Calculated properties

We ran r2SCAN on vacancy-assisted Cd migration in Os in P6_3/mmc, hexagonal (occupying the Os lattice site, associated with a missing Os atom) (remark: not checked against measurements) and found that its migration energy in the (001) plane is 3.22 eV, its Em (3D), upper bound is 3.38 eV, its maximum saddle-point energy of the dopant-moving jumps, with the lowest dopant–vacancy pair as zero is 1.22 eV and its solute–vacancy binding enthalpy at 0 K (positive when the pair is bound) is 0.68 eV.